RPBE + dilute-defect thermodynamics with r²SCAN vibrations run on Al4Ca (space group I4/mmm), vacancy on the Al sublattice (V_Al), site with 4 equivalent positions in the cell and -4m2 symmetry (remark: the same calculation in r2SCAN missed its lab check on diffusion in compounds) finished: log10 of the equilibrium defect site fraction (per lattice site) at 400 °C, on-stoichiometry = -5.2, log10 c_eq (per lattice site) at 400 °C, Al-rich by 0.2 at.% = -5.8, log10 c_eq (per lattice site) at 400 °C, Ca-rich by 0.2 at.% = -2.5
r²SCAN + dilute-defect thermodynamics with r²SCAN vibrations run on Ni2Al3 (space group P-3m1), Al self-interstitial (Al_i), in an interstitial hole (non-split), lowest formation energy among the sites found (remark: not checked against measurements) finished: log10 of the equilibrium defect site fraction (per lattice site) at 400 °C, on-stoichiometry = -4.6, log10 c_eq (per lattice site) at 400 °C, Al-rich by 0.2 at.% = -3.8, log10 c_eq (per lattice site) at 400 °C, Ni-rich by 0.2 at.% = -5.7
r²SCAN + dilute-defect thermodynamics with r²SCAN vibrations run on PdSi (space group Pnma), Pd vacancy (remark: this method missed its lab check on diffusion in compounds) finished: log10 of the equilibrium defect site fraction (per lattice site) at 400 °C, on-stoichiometry = -6.5, log10 c_eq (per lattice site) at 400 °C, Pd-rich by 0.2 at.% = -10.5, log10 c_eq (per lattice site) at 400 °C, Si-rich by 0.2 at.% = -3.1
r²SCAN + dilute-defect thermodynamics with r²SCAN vibrations run on Ta2Si (space group I4/mcm), antisite Ta on the Si sublattice (Ta_Si) (remark: not checked against measurements) finished: log10 of the equilibrium defect site fraction (per lattice site) at 400 °C, on-stoichiometry = -25.0, log10 c_eq (per lattice site) at 400 °C, Si-rich by 0.2 at.% = -41.3, log10 c_eq (per lattice site) at 400 °C, Ta-rich by 0.2 at.% = -2.7